Computed values

compound  space group  system  theory  result
MgLiF3  Pm-3m  -  DFT-PBEsol  isotropic shear modulus μ (Hill approximation) 42.23 GPa; modulus of elasticity (Hill average) 106.7 GPa; C11 162.3 GPa; C12 31.43 GPa; C44 31.28 GPa
Sb6STe8  -  sheet, +0.8% biaxial strain in its plane  AM05  IP 5.00 eV